Simulation summary

Within WC, half-Heusler LuPtBi (#216) is found to have a calculated energy band gap of 0.00 eV.
TiSiO4 (titanium orthosilicate) (#4) was studied in PBE (remark: doubtful), where its harmonic mean of the directional hole effective masses equals 1.711 m0.
ErTaO4 (I-4m2) was studied in PBE, where its spin polarization near the Fermi level equals -100 % and its maximum site-projected spin moment equals 2.866 μ_B.
Within r²SCAN, Ca4Cl5F3 (#215) is found to have an a-axis lattice constant of 6.325 Å, a mass density of 2.590 g cm⁻³ and a nearest-neighbor distance averaged over all atoms of 2.714 Å.